DFT results

| Crystal | Symmetry | Method | Remark | Energy of formation [eV/atom] |
|---|---|---|---|---|
| monoclinic Sb3AsO6 | P2_1 | rSCAN | doubtful: it includes the strain energy of another functional's geometry | -1.42 |
| trigonal In4B4N4AsP3 | P3m1 | PET-OMat-S (machine-learned potential) | - | -0.14 |